DFT results

Within rev-vdW-DF2//r2SCAN+rVV10, the reaction S(g) → S(surface) on S/4H-SiC(112̄0) at 3.7 S per nm², starting from the bare surface (1.07 nm² cell) (remark: r2SCAN+rVV10 missed its lab check on metals) is found to have a mean differential reaction energy over the range from zero to this coverage of -4.87 eV.